La2HfZrGe2 [C2/m] / r²SCAN+SOC / volume per atom 25.3 A^3/atom
Ca2FeO3 [Immm] / r²SCAN-L / volume per atom 12.4 A^3/atom